Simulation summary

formula	functional	remark	electronic dielectric constant	static dielectric constant
amorphous Sn39In24Ga21Zn16 oxide	r2SCAN+rVV10	a learned potential made the glass	4.19	14.4